r²SCAN + spin-orbit coupling gives electrons in CaPd3Ti4O12 (space group Im-3) (remark: The undoped crystal's own electrons and holes change the coefficient by 10 μV/K or more up to 10¹⁸ per cm³ at 600 K and up to 10¹⁹ at 900 K, and the second set's often at heavier doping and lower temperature too. Those values hang on the gap, and on giving electrons and holes the same relaxation time. r2SCAN usually makes a gap too narrow. HSE06 gives these bands a gap of 2.12 eV) an absolute Seebeck coefficient S(T = 900 K) at doping level N = 1e+18 cm⁻³ of -410 uV/K, an absolute Seebeck coefficient S(T = 900 K) at doping level N = 1e+19 cm⁻³ of -460 uV/K, an absolute Seebeck coefficient S(T = 900 K) at doping level N = 1e+20 cm⁻³ of -415 uV/K and an absolute Seebeck coefficient S(T = 900 K) at doping level N = 1e+21 cm⁻³ of -225 uV/K.
GGA-PBEsol predicts that Ni8N (space group Fm-3m) has a ρ(300 K) of 26.0 μΩ·cm.